* CsLaCd2Te2S2 in R-3m, bands: hse06, direction: fastest, kelvin: 300, field: 100, length: 50: ensemble Monte Carlo (on r2SCAN's valleys corrected by HSE06) (remark: still rising where the simulation ends) maximum drift velocity of electrons 1.22 10⁷ cm/s
* ZnMgTe2 in R3m, No. 160, bands: hse06, direction: fastest, kelvin: 300, field: 100, length: 50: ensemble Monte Carlo (on r2SCAN's valleys corrected by HSE06) maximum drift velocity of electrons 1.63 10⁷ cm/s, field at which electrons reach 90% of their maximum velocity 21 kV/cm, field at the electrons' peak velocity 29 kV/cm, fall of the electrons' velocity between the field of its maximum and twice that field 29 %, drift velocity of electrons at 100 kV/cm 0.91 10⁷ cm/s, mean energy of electrons at 100 kV/cm 0.728 eV
* Zn3Be2S5 in I-4m2, bands: hse06, direction: fastest, kelvin: 300, field: 100, length: 50: ensemble Monte Carlo (on r2SCAN's valleys corrected by HSE06) maximum drift velocity of electrons 1.54 10⁷ cm/s, field at which electrons reach 90% of their maximum velocity 150 kV/cm, fall of the electrons' velocity between the field of its maximum and twice that field 16 %, drift velocity of electrons at 100 kV/cm 1.15 10⁷ cm/s, mean energy of electrons at 100 kV/cm 0.076 eV, mean velocity of electrons over their first 50 nm at 100 kV/cm 1.07 10⁷ cm/s
* Ga2AgAsS2 in P-4m2, No. 115, bands: hse06, direction: fastest, kelvin: 300, field: 100, length: 50, height: 0.77: ensemble Monte Carlo (on r2SCAN's valleys corrected by HSE06, with an input set by hand) (remark: with an input chosen by hand) maximum drift velocity of electrons 1.98 10⁷ cm/s, field at which electrons reach 90% of their maximum velocity 19 kV/cm, field at the electrons' peak velocity 25 kV/cm, fall of the electrons' velocity between the field of its maximum and twice that field 29 %, drift velocity of electrons at 100 kV/cm 0.97 10⁷ cm/s, mean energy of electrons at 100 kV/cm 0.791 eV
* MgZn2Se2S in P3m1, bands: hse06, direction: fastest, kelvin: 300, field: 100, length: 50, mass: 0.1: ensemble Monte Carlo (on r2SCAN's valleys corrected by HSE06, with an input set by hand) (remark: with an input chosen by hand) maximum drift velocity of electrons 2.33 10⁷ cm/s, field at which electrons reach 90% of their maximum velocity 28 kV/cm, field at the electrons' peak velocity 36 kV/cm, fall of the electrons' velocity between the field of its maximum and twice that field 38 %, drift velocity of electrons at 100 kV/cm 1.14 10⁷ cm/s, mean energy of electrons at 100 kV/cm 1.031 eV
* Ga2InTlP4 in I-4, No. 82, bands: hse06, direction: fastest, kelvin: 300, field: 100, length: 50: ensemble Monte Carlo (on r2SCAN's valleys corrected by HSE06) maximum drift velocity of electrons 1.95 10⁷ cm/s, field at which electrons reach 90% of their maximum velocity 6.9 kV/cm, fall of the electrons' velocity between the field of its maximum and twice that field 12 %, drift velocity of electrons at 100 kV/cm 0.99 10⁷ cm/s, mean energy of electrons at 100 kV/cm 0.659 eV, mean velocity of electrons over their first 50 nm at 100 kV/cm 4.20 10⁷ cm/s
* NaLuMg2Cd4Te8 in P-3m1, bands: hse06, direction: fastest, kelvin: 300, field: 100, length: 50: ensemble Monte Carlo (on r2SCAN's valleys corrected by HSE06) (remark: still rising where the simulation ends) maximum drift velocity of electrons 0.72 10⁷ cm/s
* SnAlAgSe4 in I-4, No. 82, bands: hse06, direction: fastest, kelvin: 300, field: 100, length: 50: ensemble Monte Carlo (on r2SCAN's valleys corrected by HSE06) maximum drift velocity of electrons 1.22 10⁷ cm/s, field at which electrons reach 90% of their maximum velocity 23 kV/cm, field at the electrons' peak velocity 32 kV/cm, fall of the electrons' velocity between the field of its maximum and twice that field 30 %, drift velocity of electrons at 100 kV/cm 0.64 10⁷ cm/s, mean energy of electrons at 100 kV/cm 0.359 eV
* Li2Ge2S5 in Pmm2, No. 25, bands: hse06, direction: fastest, kelvin: 300, field: 100, length: 50: ensemble Monte Carlo (on r2SCAN's valleys corrected by HSE06) maximum drift velocity of electrons 1.85 10⁷ cm/s, field at which electrons reach 90% of their maximum velocity 180 kV/cm, fall of the electrons' velocity between the field of its maximum and twice that field 17 %, drift velocity of electrons at 100 kV/cm 1.23 10⁷ cm/s, mean energy of electrons at 100 kV/cm 0.059 eV, mean velocity of electrons over their first 50 nm at 100 kV/cm 1.18 10⁷ cm/s
* BeAlAsTe in R3m, bands: r2scan, direction: fastest, kelvin: 300, field: 100, length: 50: Monte Carlo on r2SCAN's valleys maximum drift velocity of electrons 1.13 10⁷ cm/s, field at which electrons reach 90% of their maximum velocity 85 kV/cm, fall of the electrons' velocity between the field of its maximum and twice that field 10 %, drift velocity of electrons at 100 kV/cm 1.07 10⁷ cm/s, mean energy of electrons at 100 kV/cm 0.108 eV, mean velocity of electrons over their first 50 nm at 100 kV/cm 1.07 10⁷ cm/s
* silicon(IV) selenide (SiSe2) in I-42d, No. 122, bands: hse06, direction: fastest, kelvin: 300, field: 100, length: 50: ensemble Monte Carlo (on r2SCAN's valleys corrected by HSE06) (remark: with couplings borrowed from higher states) maximum drift velocity of electrons 0.61 10⁷ cm/s, field at which electrons reach 90% of their maximum velocity 170 kV/cm, fall of the electrons' velocity between the field of its maximum and twice that field 10 %, drift velocity of electrons at 100 kV/cm 0.45 10⁷ cm/s, mean energy of electrons at 100 kV/cm 0.060 eV, mean velocity of electrons over their first 50 nm at 100 kV/cm 0.44 10⁷ cm/s
* K4In3AlP4 in Pm, bands: hse06, direction: fastest, kelvin: 300, field: 100, length: 50: ensemble Monte Carlo (on r2SCAN's valleys corrected by HSE06) (remark: with couplings borrowed from higher states, with the atoms held under strain) maximum drift velocity of electrons 1.01 10⁷ cm/s, field at which electrons reach 90% of their maximum velocity 79 kV/cm, fall of the electrons' velocity between the field of its maximum and twice that field 18 %, drift velocity of electrons at 100 kV/cm 1.00 10⁷ cm/s, mean energy of electrons at 100 kV/cm 0.141 eV, mean velocity of electrons over their first 50 nm at 100 kV/cm 1.03 10⁷ cm/s
* Al2BeSiAs4 in I-42m, No. 121, bands: hse06, direction: fastest, kelvin: 300, field: 100, length: 50: ensemble Monte Carlo (on r2SCAN's valleys corrected by HSE06) maximum drift velocity of electrons 0.98 10⁷ cm/s, field at which electrons reach 90% of their maximum velocity 48 kV/cm, fall of the electrons' velocity between the field of its maximum and twice that field 7 %, drift velocity of electrons at 100 kV/cm 0.97 10⁷ cm/s, mean energy of electrons at 100 kV/cm 0.174 eV, mean velocity of electrons over their first 50 nm at 100 kV/cm 1.08 10⁷ cm/s
* lanthanum copper oxysulfide (LaCuOS) in P4/nmm, No. 129, bands: hse06, direction: fastest, kelvin: 300, field: 100, length: 50, mass: 0.2: ensemble Monte Carlo (on r2SCAN's valleys corrected by HSE06, with an input set by hand) (remark: with an input chosen by hand) maximum drift velocity of electrons 1.40 10⁷ cm/s, field at which electrons reach 90% of their maximum velocity 89 kV/cm, field at the electrons' peak velocity 120 kV/cm, fall of the electrons' velocity between the field of its maximum and twice that field 40 %, drift velocity of electrons at 100 kV/cm 1.34 10⁷ cm/s, mean energy of electrons at 100 kV/cm 0.096 eV
* In6AsP5 in P31m, No. 157, bands: hse06, direction: fastest, kelvin: 300, field: 100, length: 50: ensemble Monte Carlo (on r2SCAN's valleys corrected by HSE06) maximum drift velocity of electrons 2.51 10⁷ cm/s, field at which electrons reach 90% of their maximum velocity 7.2 kV/cm, field at the electrons' peak velocity 9.9 kV/cm, fall of the electrons' velocity between the field of its maximum and twice that field 36 %, drift velocity of electrons at 100 kV/cm 0.75 10⁷ cm/s, mean energy of electrons at 100 kV/cm 0.867 eV
* PbSrO2 in P2_1/m, No. 11: ensemble Monte Carlo (on r2SCAN's valleys corrected by HSE06) maximum drift velocity of electrons 1.10 10⁷ cm/s, field at which electrons reach 90% of their maximum velocity 660 kV/cm, electron mobility along the field by Monte Carlo 34 cm²/(V s), mean energy of electrons at 100 kV/cm 0.042 eV, mean velocity of electrons over their first 50 nm at 100 kV/cm 0.29 10⁷ cm/s, drift velocity of electrons at 100 kV/cm 0.30 10⁷ cm/s
* ZnBe5As2Se3 in Imm2, No. 44, bands: hse06, direction: fastest, kelvin: 300, field: 100, length: 50: ensemble Monte Carlo (on r2SCAN's valleys corrected by HSE06) (remark: still rising where the simulation ends) maximum drift velocity of electrons 1.73 10⁷ cm/s
* SnGe5O12 in P-31m, No. 162, bands: hse06, direction: fastest, kelvin: 300, field: 300, length: 50: ensemble Monte Carlo (on r2SCAN's valleys corrected by HSE06) maximum drift velocity of electrons 2.85 10⁷ cm/s, field at which electrons reach 90% of their maximum velocity 290 kV/cm, field at the electrons' peak velocity 400 kV/cm, fall of the electrons' velocity between the field of its maximum and twice that field 30 %, drift velocity of electrons at 300 kV/cm 2.60 10⁷ cm/s, mean energy of electrons at 300 kV/cm 0.232 eV
* SnIn3MgP5 in P1, No. 1, bands: r2scan, direction: fastest, kelvin: 300, field: 100, length: 50: Monte Carlo on r2SCAN's valleys maximum drift velocity of electrons 2.04 10⁷ cm/s, field at which electrons reach 90% of their maximum velocity 12 kV/cm, field at the electrons' peak velocity 17 kV/cm, fall of the electrons' velocity between the field of its maximum and twice that field 33 %, drift velocity of electrons at 100 kV/cm 0.76 10⁷ cm/s, mean energy of electrons at 100 kV/cm 0.586 eV
* InZnHgAgSeS3 in P1, No. 1, bands: hse06, direction: fastest, kelvin: 300, field: 100, length: 50: ensemble Monte Carlo (on r2SCAN's valleys corrected by HSE06) maximum drift velocity of electrons 1.85 10⁷ cm/s, field at which electrons reach 90% of their maximum velocity 26 kV/cm, field at the electrons' peak velocity 34 kV/cm, fall of the electrons' velocity between the field of its maximum and twice that field 28 %, drift velocity of electrons at 100 kV/cm 1.07 10⁷ cm/s, mean energy of electrons at 100 kV/cm 0.989 eV
* Ca4GeSe5 in I4, No. 79, bands: hse06, direction: fastest, kelvin: 300, field: 100, length: 50: ensemble Monte Carlo (on r2SCAN's valleys corrected by HSE06) (remark: still rising where the simulation ends) maximum drift velocity of electrons 0.46 10⁷ cm/s
* AlInP2 in P-4m2, No. 115, bands: hse06, direction: fastest, kelvin: 300, field: 100, length: 50, mass: 0.22: ensemble Monte Carlo (on r2SCAN's valleys corrected by HSE06, with an input set by hand) (remark: with an input chosen by hand) maximum drift velocity of electrons 1.44 10⁷ cm/s, field at which electrons reach 90% of their maximum velocity 51 kV/cm, fall of the electrons' velocity between the field of its maximum and twice that field 17 %, drift velocity of electrons at 100 kV/cm 1.41 10⁷ cm/s, mean energy of electrons at 100 kV/cm 0.243 eV, mean velocity of electrons over their first 50 nm at 100 kV/cm 1.65 10⁷ cm/s
* GaInSe3 in R3m, No. 160, bands: hse06, direction: fastest, kelvin: 300, field: 100, length: 50: ensemble Monte Carlo (on r2SCAN's valleys corrected by HSE06) maximum drift velocity of electrons 1.62 10⁷ cm/s, field at which electrons reach 90% of their maximum velocity 19 kV/cm, field at the electrons' peak velocity 25 kV/cm, fall of the electrons' velocity between the field of its maximum and twice that field 30 %, drift velocity of electrons at 100 kV/cm 0.85 10⁷ cm/s, mean energy of electrons at 100 kV/cm 0.794 eV
* SnMgAg2S4 in I-4, No. 82, bands: hse06, direction: fastest, kelvin: 300, field: 100, length: 50: ensemble Monte Carlo (on r2SCAN's valleys corrected by HSE06) maximum drift velocity of electrons 1.64 10⁷ cm/s, field at which electrons reach 90% of their maximum velocity 47 kV/cm, field at the electrons' peak velocity 66 kV/cm, fall of the electrons' velocity between the field of its maximum and twice that field 26 %, drift velocity of electrons at 100 kV/cm 1.43 10⁷ cm/s, mean energy of electrons at 100 kV/cm 0.443 eV